## WScC2 (R-3m)
a learned potential, on a structure that the potential relaxed and DFT didn't results
MLIP-relaxed volume (no DFT relaxation): 10.94 Å3/atom
MLFF formation energy E_form of the MLFF-optimised structure without DFT re-optimisation: -0.479 eV per atom
MLP-predicted formation energy with respect to competing phases for a structure relaxed by the MLP only, without DFT: 13 meV per atom

## Sn2Zn2Na (I-42d)
a learned potential, on a structure that the potential relaxed and DFT didn't results
MLIP-relaxed volume (no DFT relaxation): 25.18 Å3/atom
MLFF formation energy E_form of the MLFF-optimised structure without DFT re-optimisation: 0.174 eV per atom
MLP-predicted formation energy with respect to competing phases for a structure relaxed by the MLP only, without DFT: 297 meV per atom

## Be2NbZrSi2 (P-3m1)
a learned potential, on a structure that the potential relaxed and DFT didn't results
MLIP-relaxed volume (no DFT relaxation): 13.53 Å3/atom
MLFF formation energy E_form of the MLFF-optimised structure without DFT re-optimisation: -0.593 eV per atom
MLP-predicted formation energy with respect to competing phases for a structure relaxed by the MLP only, without DFT: 30 meV per atom